Crystal; Space group; Case; Theory; Remark; Result
Li4Nd3Ge4 (lithium neodymium germanide); Immm; -; r2SCAN; -; "shear modulus 48 GPa; Young's modulus of elasticity 114 GPa"
Ca2O11Pb3Si3; P-6; -; r2SCAN; -; "ρ_calc 5.52 g cm⁻³; ΔE vs. competing phases -15 meV/atom; cohesion energy 5.68 eV per atom"
Li2Fe4B5; Fmmm; -; PBEsol; -; "ρ_calc 4.92 g cm⁻³; ΔE vs. competing phases 234 meV/atom; DOS at E_F 0.44 per eV per atom"
Cs2KSb (cesium potassium antimonide); F-43m; (331) facet; r2SCAN+rVV10; perhaps lowered by a distortion; surface energy 0.31 J/m²
ordered Hf0.5Zr0.5N; P6_3/mmc; -; r2SCAN; -; "current spin polarisation (positive for majority spin) 0.00 %; minimum plasma frequency over all directions 1.39 eV; ħω_p (largest principal component) 2.35 eV; ρ_0λ 81.5 10⁻¹⁶ Ω m²; resistivity times electron mean free path along the axis where the product is smallest 54.1 10⁻¹⁶ Ω m²; resistivity × electron MFP, worst axis 108.9 10⁻¹⁶ Ω m²"
Sc5S4Cl2; P3m1; -; r2SCAN; -; heat of formation -2.15 eV per atom
ScTaN2 (scandium tantalum nitride); P6_3/mmc; (20-21) facet; r2SCAN; -; surface energy 2.51 J/m²
Cl2PbTeTl2; I4/mmm; -; HSE06; -; calculated minimum direct energy gap 1.52 eV